Task: estimate the MN15-L result for hexagonal Sc$_4$SnC$_2$Se (P$\bar{6}$m2, no. 187).
Answer: density of states within about 0.2 eV of the Fermi level 0.199 states/eV per atom

Task: estimate the r2SCAN result for Lu5Se4S (I4/mmm) (-3% biaxial strain in the (001) plane).
Answer: density of states within about 0.2 eV of the Fermi level 0.298 states/eV per atom and mean in-plane stress, positive in tension -7.126 GPa